Simulation summary

When P substituting for Ge in SnGe (space group P-3m1) (1 in 18) is calculated with DFT (r2SCAN), the unit cell dimension a is 4.326 angstrom, the lattice constant c is 7.161 angstrom, the mean distance between the dopant and its 4 nearest neighbours is 2.562 angstrom and the relative change in volume per atom is 0.048 %.